Al₂ScB₅N₈ (P3m1)
functional: HSE06+D3(BJ)
formation energy per atom: -0.41 eV atom⁻¹